According to r2SCAN+U, Fe3VO7 (space group R3m) has a density of 4.03 g/cc.
At the DFT-PBEsol level, intermetallic Ca3CdSn2 (space group P-3m1) shows a ρel-ph (T = 300 K, lowest-resistivity direction) of 33.78 μΩ cm, a resistivity anisotropy ρ_max/ρ_min of 1.18, a phonon-limited electrical resistivity at 77 K from the Ziman formula of 8.19 μΩ cm, a relative temperature coefficient of the electron-phonon resistivity, d(ln ρ)/dT, at 300 K of 0.34 % per K, a Drude relaxation time at 300 K of 8.0 fs and a plasma frequency (PBEsol) of 4.03 eV.